Simulation summary

Formula, Symmetry, Case, Functional, Remark, Result
"otherwise clean 2×1 surface of fully strained Si0.5Ge0.5(001) on Si, in-plane strain −2.0%", -, "reaction AlCl2* → AlCl* + Cl* (decomposition of an adsorbed fragment; the group's Cl moves to a surface Si atom that is two bonds from its site, and its Al atom bonds to a surface Si atom that is bonded to its site) at the two atoms of one dimer (Si-AlCl2 and Si-Cl), cell cross-section 2.36 nm² parallel to the surface", r2SCAN+rVV10, not checked against measurements; one random arrangement of the alloy; the surface rearranged as it relaxed, E_rxn 0.06 eV; reaction energy into the product at the optimal site identified -0.28 eV
"loss of one F atom from adsorbed HfF3 to the Hf/N-terminated HfN(100) surface, leaving HfF2* and F*", -, -, harmonic transition-state theory on rev-vdW-DF2, this method missed its lab check on barriers, "log10 of the forward rate constant in s⁻¹ at 200 °C 1.4; log10 of the forward rate constant in s⁻¹ at 300 °C 3.3; log10 of the forward rate constant in s⁻¹ at 400 °C 4.6; log₁₀(k_−1/s⁻¹), reverse step, per site with θ = 1 for each reacting adsorbate, T = 300 °C 5.4"
amorphous oxide of In and Ga in the atomic ratio 1:2, -, "O atom (bonded to 2 In and 1 Ga; 2.84 Å from the defect) at an O vacancy holding two H (charge +2; as one H on metal and a hydroxyl; the missing O was bonded to 2 In and 1 Ga; nearest metals Ga at 1.9 Å, In at 2.3 Å, In at 2.4 Å, In at 3.4 Å and Ga at 3.5 Å)", LAK on r2SCAN geometries, such values missed their lab check; a learned potential made the glass; includes a lasting rearrangement of the glass, ¹⁷O quadrupole coupling constant (C_Q) 5.25 MHz
clean Al(111) surface, -, "C atom (in CH3; bonded to 3 H, and to Al of the surface) of the adsorbed product of the step OMe* → O* + CH3* (earlier: OMe is adsorbed alone), adsorption density 0.91 nm⁻²", r2SCAN ΔSCF on r2SCAN+rVV10 geometries, not checked against measurements; the product may have lower forms, "core-level C 1s binding-energy shift (relative to C bonded to 3 H and O in gaseous MeOH, after adding the adsorbate-free surface's work function) -5.11 eV; initial-state part of the C 1s shift (relative to C bonded to 3 H and O in gaseous MeOH, after adding the adsorbate-free surface's work function) -2.06 eV; final-state (screening) part of the C 1s shift (relative to C bonded to 3 H and O in gaseous MeOH, after adding the adsorbate-free surface's work function) -3.05 eV"
reaction Cu(hfac)(cod)* + O* → Cu(hfac)* + cyclo[CH(O)CH2CH2CHCHCH2CH2CH]* on Cu(111), -, "cod: 1,5-cyclooctadiene, hfac: hexafluoroacetylacetonate", r2SCAN+rVV10//rev-vdW-DF2, "the same calculation in rev-vdW-DF2 missed its lab check; the saddle is only one stage's, and another may be higher; the barrier may be far too high, as the path may not begin at the reactant's lowest pose; DFT didn't follow the whole path", activation energy relative to the separately adsorbed reactants 0.87 eV
NiCp(NO) adsorbed on Si-terminated NiSi2(111) precovered with 5.2 I per nm², -, 1.15 nm² of surface per periodic cell, r2SCAN+rVV10//rev-vdW-DF2, the same calculation in rev-vdW-DF2 missed its lab check on clean surfaces; an adsorbed state may be short-lived, Ead (negative = bound) -0.96 eV
SiH3SiH2 on the Si-terminated tetragonal MoSi2(112) surface at an initial F coverage of 16.9 atoms/nm², -, 1.24 nm² of surface per periodic cell, rev-vdW-DF2, "the surface itself rearranges; the layer rearranges into a higher form than its reference, and a lower one may exist; the layer has a lower arrangement that the search missed; may include a further rebuilding of the surface", Bader charge on the adsorbate (net) 0.37 e; change in work function due to adsorption -0.34 eV; ω_max of the adsorbate (harmonic) 2194 cm⁻¹
"MeCpPtMe3/Ti(0001), bare surface", -, "adsorbed as the whole molecule, 0.84 per square nanometre", r2SCAN+rVV10, "partly dissociated, with a bond stretched by over 18%; the slab's magnetism is unchecked; the slab's magnetism is probably much exaggerated; at best metastable, as a reacted form is lower in r2SCAN+rVV10; some Bader basins are ill defined", "Bader charge on the adsorbate (net, positive for electron loss) -2.71 e"
zinc-blende ZnSe, F-43m, -, r²SCAN, -, nearest-neighbor Se–Zn distance (4 Zn atoms) 2.45 Å; harmonic selenium–zinc stretch constant for the 4 closest zinc atoms 3.9 eV/Å²
zinc-blende ZnTe, -, "Sb-for-Zn substitution (Sb_Zn), net spin moment: 1 μB for charge 0, 0 μB for charge -1", r2SCAN + one-dimensional multiphonon theory with HSE06 coupling, "one vibration describes it poorly; such values missed their lab check badly, and real capture can be far faster", "direct non-radiative multiphonon capture cross-section for electrons at 300 K, defect initially in charge state 0 8.2e-17 cm²"
attack of water on SiF3-OHf(OH)3 (a cluster representing hafnium silicate) that breaks the Si–O bond in aqueous solution, -, "in neat water with 3 additional explicit waters, associative route", r2SCAN-D4/SMD//B3LYP-D4, "this method missed its lab check; includes the metal's uptake of water; the metal may hold too few waters; forms with a further bridge, which can be much lower, were left out", "ΔG of the reactant complex vs. separated reactants (25 °C) -49.8 kJ/mol; relative Gibbs energy of TS1 (Si-O bond forming and H transfer, 25 °C, separated reactants taken as zero) -22.6 kJ/mol; free energy of intermediate 1 (adduct) at 25 °C with respect to the separated reactants -54.5 kJ/mol; free energy of the second transition state (2 hydrogen transfers) with respect to the isolated reactants at 25 °C -20.5 kJ/mol; free energy of intermediate 2 (an adduct) with respect to the isolated reactants at 25 °C -34.8 kJ/mol; free-energy change at 25 °C on going from the isolated reactants to the third transition state (formation of the Si-O bond) -14.1 kJ/mol"
amorphous GeSe2, -, "reaction Ge-Se + HBr → Ge-Br + H-Se of one molecule with one Ge-Se bond, at one 2.39 Å bond picked for a low transition state, with the attacked Ge bonded to 4 Se, and the leaving Se to 2 Ge at an angle of 103° to the bond", PBE0-D3(BJ) on r2SCAN+rVV10 geometries, not checked against measurements; a learned potential made the glass; counted from a lower form of the glass, ΔE(free molecule + empty glass → pre-reaction complex) -0.42 eV
gas-phase reaction B(CH3)3 + N2H4 → B(CH3)2(NHNH2) + CH4, -, -, PBE0-D3(BJ)//ωB97X-D3(BJ), -, heat of reaction ΔH at 298 K -136.0 kJ/mol
Cl/Ir(100) with 6.8 Cl atoms nm⁻² adsorbed on the originally clean surface, -, "reaction HCl(g) → Cl(surface) + 1/2 H2(g), simulation cell with a 1.18 nm² cross-section parallel to the surface", RPBE//r2SCAN+rVV10, r2SCAN+rVV10 missed its lab check, ΔEr averaged over coverage from 0 to this value -0.63 eV
"HfSi(210) surface reaction SiFN(CH3)2* → SiN(CH3)2* + F* (Si-terminated slab, cell edges b < c < a)", -, -, r2SCAN+rVV10//rev-vdW-DF2, the same calculation in rev-vdW-DF2 missed its lab check, "ETS − EIS, with the adsorbed reactant as initial state 0.73 eV"
1 ML H(fcc)/Ru(0001), -, "S atom (in a molecule with no bond to the surface; bonded to H and C) of intact adsorbed PhSH, adsorption density 0.99 nm⁻²", r2SCAN on r2SCAN+rVV10 geometries, "a charge-transfer final state, so the main line may lie higher", "final-state Bader charge of S, including the core-hole charge -0.05 e; screening electrons gained by the adsorbate with the core hole (Bader count, which overstates charge transfer) 0.43"
amorphous oxide of In and Zn in the atomic ratio 5:1, -, "O atom (neighbours In at 2.17 Å (which has 5 O), In at 2.20 Å (5 O), In at 2.29 Å (5 O), In at 2.45 Å (5 O); 2.4 Å from the defect) at an O vacancy (charge +2; the missing O was bonded to 3 In; nearest metals In at 2.5 Å, In at 2.6 Å, In at 2.6 Å, In at 3.4 Å and In at 3.4 Å), broadening = 1 eV, energy calibrated to expt. ZnO peak", r2SCAN with a full core hole, such values missed their lab check; a learned potential made the glass, O K-edge absorption onset at a cross section of 0.25 Mb 531.45 eV; absorption-weighted mean photon energy ⟨E⟩ at the O K edge from 528 to 548 eV 537.76 eV; energy position of peak 1 of 3 in the O K-edge X-ray absorption near-edge structure 533.1 eV; energy of the 2nd of 3 peaks in the O K-edge XANES 536.9 eV; O K-edge XANES peak position (peak 3 of 3) 545.4 eV
zinc-blende AlP, -, "Ru-for-Al substitution (Ru_Al), defect charge +1, conc. 1E20 cm-3, temp. 300 K, relaxation-time approx., w/o free-carrier scattering", PBEsol (partly with r2SCAN force constants) + T-matrix and Boltzmann transport, the same calculation in r2SCAN missed its lab check on dopants that give free carriers; the defect's scattering is probably a little low, frequency up to which the spectral thermal conductivity integrates to 50% of κ_lat 2.1 THz; phonon mean free path at 50% cumulative thermal conductivity 190 nm
amorphous oxide with a metal composition of In:Ga:Zn = 1:2:1, -, "Zn atom (bonded to 4 O; 3.20 Å from the defect) at an O vacancy holding one H (charge +1; as H on metal; the missing O was bonded to 2 Ga and 1 Zn; nearest metals Ga at 1.7 Å, Zn at 2.2 Å, Ga at 2.9 Å, Ga at 3.0 Å and Zn at 3.3 Å)", HSE06 on r2SCAN geometries, such values missed their lab check; a learned potential made the glass; includes a lasting rearrangement of the glass, ⁶⁷Zn quadrupolar coupling constant C_Q -30.4 MHz
"near-interfacial V_O defect containing 2 added H atoms, a-La2O3 on a-SiO2", -, distance from interface 1 into the amorphous SiO2: 6.0 Å, r²SCAN, one site in one model; the passivant doesn't stay bonded at the defect; not checked against measurements, "binding energy of 2 H relative to free atoms (positive = bound), in charge state +2 before and after 6.48 eV"
amorphous oxide of Ga and Zn in the atomic ratio 5:1, -, "H atom (neighbours Ga at 1.66 Å (which has 3 O), Ga at 1.77 Å (3 O); nearest O at 2.55 and 2.65 Å) at an O vacancy holding one H (charge +1; as H on metal; the missing O was bonded to 3 Ga and 1 Zn; nearest metals Ga at 1.7 Å, Ga at 2.1 Å, Ga at 2.3 Å, Zn at 2.8 Å and Ga at 3.5 Å)", LAK on r2SCAN geometries, "such values missed their lab check, which had only other elements; a learned potential made the glass", ²H QCC (C_Q) 0.073 MHz; asymmetry parameter η of the electric field gradient tensor 0.32
bare Pt(111) surface, -, "ordered monolayer of the phosphonic acid C10H6F17O3P (R-PO(OH)2 → RPO3H* + ½ H2, R = 1H,1H,2H,2H-perfluorodecyl)", optB88-vdW on rev-vdW-DF2 geometries, this kind of calculation missed its lab check, "most stable coverage by energy per molecule (among 2.5, 3 and 3.75) 3.00 molecules/nm²"
vacuum-separated HfO2 (001) slab containing 6 cation planes and constructed from the antipolar orthorhombic structure (space group Pbca), -, "hkl with respect to a = 10.0 Å, b = 5.2 Å, c = 5.0 Å, bare surfaces, 1 Ti on Hf sites per 52 Å² supercell, dopants in the first cation layer", r2SCAN+rVV10, this method missed its lab check, Ti seg. energy vs. mid-film position (favorable when negative) -1.098 eV per Ti
F on N's site with added H near the interface of SiO2 on the polar faces of GaN, -, "3.2 Å into the GaN from interface 1, the Ga face, (0001), of GaN against SiO2", HSE, one site in one model; not checked against measurements, "H binding energy Eb (free-atom reference, positive if bound, EF at GaN midgap) 1.60 eV; binding energy with respect to free atomic hydrogen for a Fermi level at the GaN conduction-band edge (positive means favourable) 1.82 eV"